| crystal | case | theory | remark | relative energy of La at this site vs. the film center (negative if more stable here) [eV per La] |
|---|---|---|---|---|
| a free-standing (101) film of 6 cation layers cut from tetragonal (P42/nmc) ZrO2 | indexed on a 3.6 × 3.6 × 5.2 Å cell, with 2 H2O taken up on each face, doped with 1 La for Zr and 1 interstitial H per 45 Å² cell, dopants in the outermost cation layer | LDA on r2SCAN+rVV10 geometries | the same calculation in r2SCAN+rVV10 missed its lab check; includes a lasting rearrangement of the host | -2.220 |